DFT results

| Crystal | Symmetry | Case | Functional | Remark | Result | measured |
|---|---|---|---|---|---|---|
| Sb2AlP2As | P-3m1 | - | DFT-r2SCAN | doubtful: the k-mesh, or the interpolation on it, may be too coarse | electronic density of states near the Fermi level (within about 0.2 eV) 0.347 states/eV per atom | - |
| CuLaO$_{2}$ | P6$_{3}$/mmc | - | WC | - | B$_{0}$ 115 GPa | CuLaO2 (delafossite, rhombohedral, R-3m): bulk modulus 154 GPa (powder, high-pressure XRD) |
| InNaLi$_{2}$Cl$_{6}$ | R3 | -2.4% (10$\bar{1}$0) biaxial strain, out-of-plane dimension fixed | DFT-PBEsol | - | lowest zone-centre optic mode frequency (negative when imaginary) 91.85 cm⁻¹ | - |
| AlCuNb$_{4}$ | I422 | - | DFT-HSE06 | - | volume per atom 16.6 A^3/atom | - |